Calculated properties

Formula; Symmetry; System; Theory; Remark; Result
rearranged OH-bearing amorphous Al2O3 surface at an adsorbed HF coverage of 1.8 nm⁻²; -; removal of one surface atom as H2O(g), 1.11 nm² cell; r2SCAN+rVV10; "not checked against measurements; a rebuilt layer, which a real surface needn't reach; an upper bound; one patch of a glass that a learned potential made"; energy required for removal at the least strongly held site found, any ligands being taken from the surface 1.20 eV
aqueous conversion of [VO(C2HO4)(C2H2O4)(OH)(H2O)2]⁺ (distorted octahedral, singlet, ligand bound by 2 carboxyl O, protonated at carboxyl O ×3) to [VO(C2HO4)(C2H2O4)(OH)(H2O)]⁺ (octahedral, singlet, ligand bound by 3 carboxyl O, protonated at carboxyl O ×3); -; "balanced by liquid water; ligand, in any protonation state: oxalate"; ωB97M-V/SMD//B3LYP-D4 with no outer waters; not checked against measurements; standard ΔG at 25 °C 2.1 kJ/mol
first intermediate in the aqueous cleavage of the Si-Sb bond of Si(OH)3-SbH2 (a cluster model of antimony-doped silicon) by water; -; "3 further explicit waters, in pure water, associative path; at this point: adduct"; B3LYP-D4/C-PCM; -; length of the Si–Sb bond to the leaving group 2.599 angstrom
monoclinic HfO2; P21/c; Sn on Hf's site next to interstitial H, net spin 0 μB at charge -1 and 1 μB at charge -2, in a metastable form at charge -2; HSE06; "one charge is never the lowest (negative U); the pair isn't bound at some charges; the host also self-traps holes; such energies were too low in their lab check"; vertical emission energy for radiative hole capture at charge state -2 3.87 eV
a-In-Zn-O (cation ratio In:Zn = 1:3); -; "In atom (neighbours O at 2.07, 2.09, 2.18 and 2.21 Å; nearest metal Zn at 2.99 Å; 2.61 Å from the defect) at an O vacancy holding one H (charge 0; as H on metal; the missing O was bonded to 2 In and 2 Zn; nearest metals In at 2.0 Å, Zn at 2.1 Å, Zn at 2.3 Å, In at 2.6 Å and Zn at 2.7 Å)"; r2SCAN; "a learned potential made the glass; it may ionize in a larger cell; this form is never the stable one in HSE06"; "s-orbital spin population in the atom's PAW sphere 0.034 electrons; on-site p spin magnetisation within the PAW radius 0.034 electrons; l = 2 spin population in the atom's PAW augmentation sphere 0.013 electrons"
β-Si3N4(0001) with 6.0 NH2 and 6.0 NH per nm²; -; "band of the twist of NH2 bonded to Ru and Si (mixed with the rock of CH3 bonded to C; 2 modes per cell) at the reacting site after the step Ru(dmbd)(CO)3 → Ru(dmbd)(CO)2* + CO (dmbd = 2,3-dimethylbutadiene), 1.5 nm² cell"; rev-vdW-DF2; "such values missed their lab check in r2SCAN+rVV10; the product may have lower forms"; intensity-weighted mean harmonic frequency 993 cm-1
gaseous SiH3(CF3); -; name: (trifluoromethyl)silane; binary-encounter-Bethe (BEB) theory on G0W0 levels//ωB97X-D3(BJ); not checked against measurements; "total electron ionization cross section at 15 eV 0.345 Å²; total electron ionization cross section at 20 eV 1.86 Å²; total electron ionization cross section at 30 eV 4.84 Å²; total electron ionization cross section at 50 eV 7.68 Å²; total electron ionization cross section at 70 eV 8.66 Å²; total electron ionization cross section at 100 eV 8.90 Å²"
amorphous In-Ga oxide (In:Ga = 1:1); -; "O atom (bonded to 2 In and 1 Ga; 3.80 Å from the defect) at an O vacancy holding one H (charge +1; as H on metal; the missing O was bonded to 2 In and 2 Ga; nearest metals Ga at 2.1 Å, In at 2.2 Å, Ga at 2.4 Å, In at 2.9 Å and In at 3.4 Å)"; LAK on r2SCAN geometries; "such values missed their lab check; a learned potential made the glass; the structure isn't a minimum in HSE06"; electric quadrupole coupling constant C_Q of the O-17 nucleus 5.16 MHz
In2O3 (Ia-3) with B on 3.12% of the In sites (9.5×10²⁰ cm⁻³); -; periodic array of neutral dopants, site beside 6 O, at the undoped r2SCAN lattice, site symmetry 1, no spin-orbit coupling; HSE06 on r2SCAN geometries; "not checked against measurements; another form is close in energy, and other methods may prefer it"; "EV(doped) − EV(undoped) with the host cores aligned 0.037 eV; unfolded weight at the valence band edge Ev 83 %; B contribution to the valence band maximum 0.0 %; conduction-band shift ΔEc relative to the undoped crystal, aligned at the host cores 0.035 eV; spectral weight PKm(k) of the conduction band edge state 94 %; boron character of the conduction band edge 0.3 %"
cyclo[C(CH3)(SiI3)CHCHCHCH] adsorbate on Si-terminated ZrSi2(021), Miller indices for c < a < b; -; -; rev-vdW-DF2; -; "smallest bond length between C of the adsorbate and Si of the surface 1.99 angstrom; longest carbon-carbon bond length in the adsorbate 1.57 angstrom; C–Si bond length in the adsorbate 1.92 angstrom; maximum Si-I bond length within the adsorbate 2.53 angstrom"
silanol-terminated SiO2 (α-cristobalite, (101) face) with 4.9 single ≡Si–OH sites per nm²; -; "O atom (in C10H10O3Sc; bonded to C and O; accepting an H bond from O; one of 2 alike) of the adsorbed product of the step O-Sc(C5H5)2* + O3 → O-Sc(C5H5)(C5H5O3)* (earlier: ScCp3 binds at O-H and loses Cp as CpH), coverage 0.61 per nm²"; r2SCAN ΔSCF on r2SCAN+rVV10 geometries; "not checked against measurements; the product may have lower forms"; initial-state component of the O 1s binding-energy shift with respect to O bonded to one other O in the free O3 molecule -0.94 eV
single zirconium adatom at the B-type step edge, with its triangular microfacet, on palladium (111); -; -; PBEsol; "the same calculation in r2SCAN+rVV10 missed its lab check on barriers; the adatom is metastable, as it's lower once it enters or rearranges the surface; the program warned about an electronic state"; "upper-terrace surface diffusion activation energy, hop mechanism 0.118 eV; diffusion barrier for hopping along the lower step edge 0.389 eV; barrier for adatom descent by rolling over the step edge, from the upper-edge site 1.214 eV; Ehrlich-Schwoebel (ES) barrier, hopping mechanism, as descent saddle minus terrace saddle 1.200 eV; step-descent barrier by exchange, from the upper step edge 0.002 eV; Ehrlich–Schwoebel barrier for exchange (step-descent saddle energy minus terrace saddle energy) -0.012 eV"
cubic Y2O3; Ia-3, cubic; Zn atom occupying an Y lattice site (Zn_Y), charge 0, spin 1/2, on the Y site with 6 O at a mean 2.28 Å, about C1 symmetry, nucleus: Y with 6 O at 2.25 to 2.29 Å, 2.26 Å from the atom with the most spin; DD-PBE0 on HSE06 geometries; a lower, rearranged state exists; spin-up minus spin-down electron count in the atom's Voronoi cell -0.012 electrons
Ca-Hf co-doped h-BN-like AlN (8.33% Ca, 8.33% Hf of cation sites), constrained to be planar; -; clamped to the wurtzite phase's (0001) plane at -1% biaxial strain, one quasi-random Al40Ca4Hf4N48 cell; r2SCAN+rVV10; -; "ECN of Al 3.3; mean bond distance of Al to its bonded neighbours 1.814 angstrom; ECN of Ca 4.4; mean bond distance of Ca to its bonded neighbours 2.154 angstrom; ECN of Hf 4.2; mean bond distance of Hf to its bonded neighbours 2.021 angstrom"
6-cation-layer rutile (P42/mnm) TiO2(110) slab in vacuum; -; 2×1 cell, bare, doped with 1 Al for Ti and 1 F for O per 38 Å² cell, dopants in the second cation layer; r2SCAN+rVV10; not checked against measurements; "ECN_av(Al) 5.9; average bond length around aluminum 1.921 angstrom; ⟨q_Bader⟩ of Al 2.53 e; average number of cations bonded to F 3; average bond length around fluorine 2.140 angstrom; ⟨q_Bader⟩ of F -0.79 e"
aqueous Y-O scission with HF as the etching species (YCl2(H2O)-OY(OH)2(H2O) cluster for Y2O3); -; 3 further explicit waters, etchant at 1 mol/L, a path on which the metal first binds the new group; LC-ωPBE-D3(BJ)/SMD//B3LYP-D4; "this method missed its lab check; the change with temperature is unreliable; another path, with a much lower barrier, may be taken instead; the metal has fewer neighbors than in many solids, so may react far more easily than its film; the metal may hold too few waters; ωB97M-V's barriers on metals are below measured ones; forms with a further bridge, which can be much lower, were left out"; log₁₀(k_TST/s⁻¹) per bond (80 °C, [etchant] = 1 M) 5.3
Pt(111) surface under thermal ALD of Pt with PtF6 and 1,3-cyclohexadiene supplied in turn; -; doses: 10 Pa for 2 s then 100 Pa for 10 s, with 5 s purges, chd: 1,3-cyclohexadiene; a mean-field microkinetic model on r2SCAN+rVV10//rev-vdW-DF2 (worse than guessing on published processes); "this model missed its lab check; no growth of Pt, with solid PtF4 favoured; that may be false, as this functional puts deposition too far uphill"; net Pt loading per cycle at T = 100 °C 0.00 atoms/nm²
gaseous V(NtBu)H3; -; name: (tert-butylimido)trihydridovanadium; G0W0@ωB97X-D3(BJ)//ωB97X-D3(BJ); not checked against measurements; "EB of occupied level 1 (numbered from the HOMO, degenerate levels grouped) 10.4 eV; EB of occupied level 2 (numbered from the HOMO, degenerate levels grouped) 10.6 eV; EB of occupied level 3 (numbered from the HOMO, degenerate levels grouped) 11.6 eV; EB of occupied level 4 (numbered from the HOMO, degenerate levels grouped) 12.6 eV; EB of occupied level 5 (numbered from the HOMO, degenerate levels grouped) 12.9 eV; EB of occupied level 6 (numbered from the HOMO, degenerate levels grouped) 13.4 eV"
wurtzite GaN; -; Sn–Mn defect pair (Sn_Ga–Mn_Ga), charge 0, spin 5/2, about C1 symmetry, nucleus: Ga with 4 N at 1.90 to 1.96 Å, 3.17 Å from the atom with the most spin, mean of 2 alike; r2SCAN on HSE06 geometries; "the isotropic part lacks core polarization; in a test radical the isotropic part was over 25% off the all-electron value"; "A_iso(⁶⁹Ga) 11.0 MHz; b(⁶⁹Ga) (axial hf term, A∥ = a + 2b) 0.61 MHz"
Al(CH3)F adsorbed on the (100) facet of NiAl with Al as the terminating layer; -; -; rev-vdW-DF2; this method missed its lab check; formation energy w.r.t. Al(s) + CH4(g) + HF(g) + H2(g) -2.31 eV
initially clean Cu(111) with 6.1 N atoms added per nm²; -; recoil ejection of CuN from the surface, kick along the outward normal to the group CuN as a whole with ligands that it shared with its neighbours, which has 5 Cu-Cu, 1 Cu-N and 3 N-Cu bonds to the surface and whose Cu is outermost, 0.66 nm² cell at 0 K, one trajectory after a recoil of 8.445 eV, the departing fragment being the kicked atoms with any ligands that hung on them, less any that have broken away; r2SCAN molecular dynamics; -; "restoring force on the departing fragment at 12.96 fs 4.15 eV/Å; restoring force on the departing fragment at 25.81 fs 4.96 eV/Å; restoring force on the departing fragment at 40.36 fs 4.25 eV/Å; restoring force on the departing fragment at 65.44 fs 0.83 eV/Å; restoring force on the departing fragment at 96.31 fs -0.94 eV/Å; restoring force on the departing fragment at 135.61 fs 0.42 eV/Å"
the gas-phase ligand exchange Sn(C2H5)(CH3)3 + Zn(C2H5)2 → Sn(C2H5)2(CH3)2 + Zn(C2H5)(CH3); -; -; r2SCAN-D4//ωB97X-D3(BJ); not checked against measurements; ΔH‡(298 K) relative to separated reactants on the singlet surface 110.6 kJ/mol
TaCl5 adsorbed on a silicon-terminated TaSi2(10-12) slab precovered with 7.9 chlorine atoms per nm²; -; 1.53 nm² cell; r2SCAN+rVV10//rev-vdW-DF2; "the same calculation in rev-vdW-DF2 missed its lab check on clean surfaces; the surface itself rearranges; the layer rearranges into a lower form than its reference; may include a further rebuilding of the surface"; binding energy to the surface (negative if bound) -0.45 eV
Nb2N; P-31m, trigonal; vacancy-mediated In diffusion, on Nb's site, paired with a vacancy of Nb; r2SCAN; -; "Bader charge of In in the lowest-energy configuration 0.28 e; local magnetic moment on In in the most stable configuration 0 Bohr magnetons; ground-state relaxation volume -0.3 Å3; shortest In–N interatomic distance in the most stable configuration 2.33 angstrom; shortest In–Nb interatomic distance in the most stable configuration 2.93 angstrom"
NiCl2···SiH2Cl2 precursor complex on the gas-phase oxidative-addition pathway to Ni(SiH2Cl)Cl3; -; triplet; PBE0-D3(BJ)//ωB97X-D3(BJ); not checked against measurements; enthalpy minus the summed enthalpies of the isolated reactants, all at 298 K -42.0 kJ/mol
amorphous In-Zn oxide (In:Zn = 2:1); -; In atom (bonded to 6 O at 2.05 to 2.50 Å), defect-free, quenched sample 5; HSE06 on r2SCAN geometries; "such values missed their lab check, which had only other elements; a learned potential made the glass"; ¹¹⁵In quadrupolar coupling constant C_Q 235 MHz
otherwise clean Si(001)-2×1; -; "reaction SnH3* → SnH2* + H* (decomposition of an adsorbed fragment; the group's H moves to a surface Si atom that is three or more bonds from its site, and its Sn atom bonds to a surface Si atom that is two bonds from its site) at the two atoms of one dimer (Si-SnH3 and Si-H), 2.36 nm² cell"; rev-vdW-DF2//r2SCAN+rVV10; not checked against measurements; ΔE to the best-site product found -1.27 eV
polar Pca2₁ phase of Hf0.5Zr0.5O2 with 6.25 cat.% Sr and compensating vacancies on 3.12% of O sites; -; clamped to the polar phase's (111) plane at +2% biaxial strain, in its own lowest orientation, one quasi-random Hf15Zr15Sr2O62 cell; HSE06 on r2SCAN+rVV10 geometries; "not checked against measurements; the best-oriented polar phase is strongly distorted"; theoretical energy gap (counting any defect levels) 5.33 eV
a single W adatom at an A step (with a square microfacet) of Hf(0001); -; -; r2SCAN+rVV10; "this method missed its lab check on barriers; the adatom is metastable, as it's lower once it enters or rearranges the surface; it may sink or react before it hops; the slab's magnetism may be an artefact"; "upper-terrace surface diffusion activation energy, hop mechanism 0.171 eV; diffusion barrier for hopping along the lower step edge 1.045 eV"
Cu2Al3; P-3m1; free-standing 0.43 nm diameter [0001] nanowire, 5 atoms per repeat, as Al3Cu2, 300 K, current along the wire; RPBE on rescaled r2SCAN geometries; not checked against measurements; "Sharvin conductance at a Fermi-level offset of -0.2 eV 0.973 G₀; Sharvin conductance at a Fermi-level offset of -0.1 eV 1.37 G₀; Sharvin conductance at a Fermi-level offset of +0.1 eV 1.97 G₀; Sharvin conductance at a Fermi-level offset of +0.2 eV 1.31 G₀"
Se-substitutional Sb in freestanding ML 1T-SnSe2; -; -; dielectric-dependent range-separated hybrid r2SCAN; -; "stable charge state at midgap Fermi level 1 e; highest stable charge state 1 e; minimum stable defect charge q_min -1 e"
O vacancy capturing one H in amorphous In-Ge-O (In:Ge = 5:1); -; -; r2SCAN; "a learned potential made the glass; not checked against measurements; in r2SCAN it would probably ionise first at some sites"; "standard deviation of the easiest single hop's barrier height over sites, for H hopping from metal to metal in charge state +1 0.60 eV; standard deviation over sites of the lowest single-hop barrier, charge +1, from H on metal to a hydroxyl 0.32 eV"